Calculated properties

Formula & Space group & Case & Theory & Remark & Result \\
\hline
ferroelectric orthorhombic zirconia & - & gadolinium-for-zirconium substitution (Gd$_\text{Zr}$) & r²SCAN with HSE06 band edges & - & unpaired electrons outside 4f shells (charge +1) 0.00; unpaired electrons outside 4f shells (charge 0) 1; unpaired electrons outside 4f shells (charge -1) 0.00 \\
2H-MoS2 & P63/mmc & Er on Mo's site & r²SCAN+rVV10 with HSE06 band edges & further charges may be stable & unpaired electrons outside 4f shells (charge 0) 1 \\
monoclinic K$_{4}$Na$_{2}$Si$_{6}$O$_{15}$ & No. 15 & terbium-for-sodium substitution (Tb$_\text{Na}$) & r²SCAN with HSE06 band edges & further charges may be stable & unpaired electrons outside 4f shells (charge +2) 0.00; unpaired electrons outside 4f shells (charge +1) 1 \\
Zn4P6ON12 & I-43m & Pm on Zn's site & r²SCAN with HSE06 band edges & further charges may be stable & unpaired electrons outside 4f shells (charge +1) 0.00; unpaired electrons outside 4f shells (charge 0) 1 \\